We ran DFT-LDA on strontium monoxide (space group P4/nmm, tetragonal) and found that its effective mass of electrons is 0.36 m0. Experiment gives SrO (Fm-3m) an electron mass of 0.77 m_e (polaron, Hall mobility).
We ran WC on ScCu2InO4 (space group C2/m, monoclinic) and found that its effective mass of electrons is 0.51 m0.
We ran GLLB-SC on KAg2PS4 (space group I-42m, tetragonal) and found that its effective mass of electrons is 0.26 m0.
We ran DFT (PBEsol) on monoclinic nickel diphosphide (remark: doubtful: the gap is so narrow that the bands may be inverted) and found that its effective mass of electrons is 0.08 m0.